DFT results

MgAl2S4 (magnesium thioaluminate) (space group P-42m) by r²SCAN -> formation energy from the elements -1.40 eV per atom
InZn (space group I41/amd) by HSE -> computed bandgap energy 0.00 eV
In4PAs2Sb (space group I-4) by HSE -> computed bandgap energy 0.45 eV
In2BiSbS6 (space group Pmn21), biaxially strained by +1.5% in the (100) plane by GGA-PBEsol -> volume per atom 24.0 Å^3/atom
Sc2TaNbO8 (space group C2) by sX-LDA (remark: doubtful: it includes the strain energy of another functional's geometry) -> energy of mixing ΔE_mix (reference states: ScTaO4 and ScNbO4, both in space group C2/c) -0.328 meV/atom
BAlAs2 (space group Pmm2), biaxially strained by +1.5% in the (001) plane by r²SCAN -> lowest zone-center optical phonon frequency (negative if imaginary) 82.33 cm-1
Al2Ga2As3Sb (space group Amm2) by HSE -> volume per atom 24.4 Å^3/atom
Zn2HgSe2Te (space group Cm), applied [100]–[010] shear of +0.75% by PET-MAD-S 1.6 (machine-learned potential) -> lowest zone-center optical phonon frequency (negative if imaginary) 26.57 cm-1
InGa3P2Bi2 (space group Amm2) by HSE -> formation energy from the elements -0.13 eV per atom
Ti6Mn4CoPd (space group I4/mmm) by r²SCAN -> calculated density 6.953 g/cm³, average nearest-neighbor distance ⟨dNN⟩ 2.551 Å, cell length a 4.223 Å, c 18.01 Å, average Ti-site bond length (first coordination sphere) 2.701 Å
Ti2TaAl5 (space group Pmmm) by HSE12s -> computed bandgap energy 0.00 eV
Cd2ZnS2Te (space group P3m1) by GGA-PBEsol -> arithmetic mean of the Voigt and Reuss shear moduli 17.69 GPa, Hill Young's modulus EH 47.86 GPa, elastic constant C11 77.71 GPa, elastic constant C12 39.77 GPa, elastic constant C13 38.62 GPa, elastic constant C33 101.1 GPa